| crystal | space group | method | result |
|---|---|---|---|
| ZnRuY | Pnma | DFT (r2SCAN) | principal EFG component V_zz at the Zn site -3.21 ×10²¹ V/m²; η_Q(Zn) 0.47; unsigned quadrupole coupling constant (QCC) of Zn 9.47 MHz; highest zero-field quadrupole resonance frequency of the Zn nuclei 2.73 MHz |
| ZnRh2Ba | Pmmn | DFT (r2SCAN) | principal EFG component V_zz at the Zn site 8.76 ×10²¹ V/m²; η_Q(Zn) 0.14; unsigned quadrupole coupling constant (QCC) of Zn 25.9 MHz; highest zero-field quadrupole resonance frequency of the Zn nuclei 7.73 MHz |
| NiPbRb2F6 | Fm-3m | r²SCAN+U | principal EFG component V_zz at the Rb site 0.00 ×10²¹ V/m²; principal EFG component V_zz at the Pb site -0.123 ×10²¹ V/m²; η_Q(Pb) 0.00; principal EFG component V_zz at the Ni site 0.00 ×10²¹ V/m²; principal EFG component V_zz at the F site 7.00 ×10²¹ V/m²; η_Q(F) 0.00 |
| Re2KRbO8 | C2/m | DFT (r2SCAN) | principal EFG component V_zz at the Rb site -2.31 ×10²¹ V/m²; η_Q(Rb) 0.84; unsigned quadrupole coupling constant (QCC) of Rb 7.45 MHz; highest zero-field quadrupole resonance frequency of the Rb nuclei 4.14 MHz; principal EFG component V_zz at the K site -3.05 ×10²¹ V/m²; η_Q(K) 0.01 |
| Ag2Zr | P6/mmm | DFT (r2SCAN) | principal EFG component V_zz at the Zr site 5.73 ×10²¹ V/m²; η_Q(Zr) 0.00; unsigned quadrupole coupling constant (QCC) of Zr 24.4 MHz; highest zero-field quadrupole resonance frequency of the Zr nuclei 7.31 MHz; principal EFG component V_zz at the Ag site 7.69 ×10²¹ V/m²; η_Q(Ag) 0.00 |
| ZnNbTa2 | P21/m | DFT (r2SCAN) | principal EFG component V_zz at the Nb site -4.49 ×10²¹ V/m²; η_Q(Nb) 0.19; unsigned quadrupole coupling constant (QCC) of Nb 34.8 MHz; highest zero-field quadrupole resonance frequency of the Nb nuclei 5.77 MHz; principal EFG component V_zz at the Zn site -2.40 ×10²¹ V/m²; η_Q(Zn) 0.94 |
| RhCa3C4 | C2/m | DFT (r2SCAN) | principal EFG component V_zz at the Rh site -23.3 ×10²¹ V/m²; η_Q(Rh) 0.23 |
| UCuLiTe3 | P21/m | r²SCAN+rVV10 | principal EFG component V_zz at the Li site -0.02 ×10²¹ V/m²; principal EFG component V_zz at the Cu site 0.75 ×10²¹ V/m²; η_Q(Cu) 0.44; unsigned quadrupole coupling constant (QCC) of Cu 3.98 MHz; highest zero-field quadrupole resonance frequency of the Cu nuclei 2.05 MHz |
| Pd7GaP2 | I4/mmm | DFT (r2SCAN) | principal EFG component V_zz at the Ga site -0.78 ×10²¹ V/m²; η_Q(Ga) 0.00; unsigned quadrupole coupling constant (QCC) of Ga 3.21 MHz; highest zero-field quadrupole resonance frequency of the Ga nuclei 1.61 MHz; principal EFG component V_zz at the P site -0.50 ×10²¹ V/m²; η_Q(P) 0.00 |
| Zr2Fe2Rh2GaAl | P-4m2 | DFT (r2SCAN) | principal EFG component V_zz at the Fe site -6.28 ×10²¹ V/m²; η_Q(Fe) 0.21; principal EFG component V_zz at the Rh site -1.17 ×10²¹ V/m²; η_Q(Rh) 0.36; principal EFG component V_zz at the Ga site 1.06 ×10²¹ V/m²; η_Q(Ga) 0.00 |
| ScAgZn14 | Amm2 | DFT (r2SCAN) | principal EFG component V_zz at the Sc site -0.72 ×10²¹ V/m²; η_Q(Sc) 0.56; unsigned quadrupole coupling constant (QCC) of Sc 3.85 MHz; highest zero-field quadrupole resonance frequency of the Sc nuclei 0.797 MHz; principal EFG component V_zz at the Ag site -3.80 ×10²¹ V/m²; η_Q(Ag) 0.32 |
| LiSrPdP2 | I-4m2 | DFT (r2SCAN) | principal EFG component V_zz at the Li site -0.02 ×10²¹ V/m²; principal EFG component V_zz at the Sr site -0.20 ×10²¹ V/m²; η_Q(Sr) 0.00; unsigned quadrupole coupling constant (QCC) of Sr 1.44 MHz; highest zero-field quadrupole resonance frequency of the Sr nuclei 0.241 MHz; principal EFG component V_zz at the P site 7.68 ×10²¹ V/m² |
| Fe2NiGa | I4/mmm | DFT (r2SCAN) | principal EFG component V_zz at the Fe site 4.41 ×10²¹ V/m²; η_Q(Fe) 0.00; principal EFG component V_zz at the Ni site -1.83 ×10²¹ V/m²; η_Q(Ni) 0.00; unsigned quadrupole coupling constant (QCC) of Ni 7.17 MHz; highest zero-field quadrupole resonance frequency of the Ni nuclei 3.58 MHz |
| CoMnLaC2 | I-4m2 | DFT (r2SCAN) | principal EFG component V_zz at the C site -0.86 ×10²¹ V/m²; η_Q(C) 0.15 |
| Pd6WMg | P4/mmm | DFT (r2SCAN) | principal EFG component V_zz at the Mg site 0.29 ×10²¹ V/m²; η_Q(Mg) 0.00; unsigned quadrupole coupling constant (QCC) of Mg 1.39 MHz; highest zero-field quadrupole resonance frequency of the Mg nuclei 0.417 MHz; principal EFG component V_zz at the W site 4.10 ×10²¹ V/m²; η_Q(W) 0.00 |
| needle-like HfSrSe3 | Pnma | r²SCAN+rVV10 | principal EFG component V_zz at the Sr site -3.10 ×10²¹ V/m²; η_Q(Sr) 0.00; unsigned quadrupole coupling constant (QCC) of Sr 22.8 MHz; highest zero-field quadrupole resonance frequency of the Sr nuclei 3.81 MHz; principal EFG component V_zz at the Hf site 4.72 ×10²¹ V/m²; η_Q(Hf) 0.21 |